Simulation summary

With r2SCAN+rVV10, we obtain for the band of the C-H stretch of CH2 bonded to C and two Ru (the lower in wavenumber of 2 such; 2 modes per cell) at the reacting site after the step Et* → CH2=CH2* + H* (earlier: Et is adsorbed alone) on clean Ru(0001) surface (slab model with a cell area of 1.0 nm²) (remark: not checked against measurements; the product may have lower forms) an out-of-plane IR intensity per cell of 0.7 km/mol.

With PBEsol, we obtain for the band of the antisymmetric Si-H stretch of SiH2 bonded to two Si (one mode per cell) at the reacting site after the step Si2H6(g) → Si2H5* + H* (at two neighbouring top atoms (bare Si and bare Si)) on otherwise H-covered Si(111) (1.2 nm² cell) (remark: not checked against measurements; the product may have lower forms; rough, from few k-points) an in-plane infrared intensity Ix + Iy per cell of 69 km/mol.

Calculations on the band of the torsion of OH bonded to Hf (one mode per cell) at the reacting site before the step Hf-O-H* + SiH(NMe2)3 → Hf-O-SiH(NMe2)2* + HNMe2 (earlier: HfCl4 binds at O-H and loses Cl as HCl, then H2O replaces the grafted group's Cl with OH, releasing HCl (three times)) on α-cristobalite SiO2(101) with 4.9 single silanols per nm² (1.6 nm² cell) with rev-vdW-DF2 (remark: not checked against measurements; less sure, as it couples to atoms that were held) yield an out-of-plane IR intensity per cell of 18 km/mol.

With PBEsol, we obtain for the band of the N-C stretch of CH2 bonded to C and N (2 modes per cell) at the reacting site after the step Hf(NEtMe)4 → Hf(NEtMe)3* + NEtMe* on p(2×2) buckled-dimer reconstruction of clean Ge(100) (slab model with a cell area of 1.3 nm²) (remark: not checked against measurements; another conformer than in r2SCAN+rVV10; the product may have lower forms) an out-of-plane IR intensity per cell of 3.6 km/mol.

With r2SCAN+rVV10, we obtain for the band of the C-C stretch of CH3 bonded to C (mixed with the C-C stretch of C bonded to three C and Ru; the lower in wavenumber of 2 such; one mode per cell) at the reacting site after the step Ru(dmbd)(CO)3 → Ru(dmbd)(CO)2* + CO (dmbd = 2,3-dimethylbutadiene) on β-phase Si3N4 (0001) surface with areal densities of 6.0 NH2/nm² and 6.0 NH/nm² (slab model with a cell area of 1.5 nm²) (remark: not checked against measurements; the product may have lower forms) an out-of-plane IR intensity per cell of 2.4 km/mol.

Calculations on the band of the symmetric C-H stretch of CH3 bonded to Si (3 modes per cell) at the reacting site before the step O-SiMe3* + AlMe3 → O-AlMe2* + SiMe4 (earlier: SiMe3(NMe2) binds at O-H and loses NMe2 as HNMe2) on hydroxylated α-Al2O3(0001) with a bridging OH density of 15.3 nm⁻² (slab model with a cell area of 1.4 nm²) with r2SCAN+rVV10 (remark: not checked against measurements) yield an out-of-plane IR intensity per cell of 2.7 km/mol.

With rev-vdW-DF2, we obtain for the band of the antisymmetric deformation of CH3 bonded to Al (2 modes per cell) at the reacting site after the step AlMe2(OiPr) → AlMe(OiPr)* + Me* on bare Mo(110) (1.1 nm² cell) (remark: not checked against measurements; the product may have lower forms) an out-of-plane IR intensity per cell of 0.3 km/mol.

Calculations on the band of the O-H stretch of OH bonded to Ga (one mode per cell) at the reacting site after the step O-Si(SiCl3)Cl2* + H2O → O-Si(SiCl3)Cl(OH)* + HCl (earlier: Si2Cl6 binds at O-H and loses Cl as HCl; SiCl3 = trichlorosilyl) on amorphous InGaZnO4 with 6.9 OH/nm² (slab model with a cell area of 1.2 nm²) with PBEsol (remark: not checked against measurements; one small patch, and a learned potential made the glass; another conformer than in r2SCAN+rVV10; the product may have lower forms; rough, from few k-points) yield an in-plane infrared intensity Ix + Iy per cell of 87 km/mol.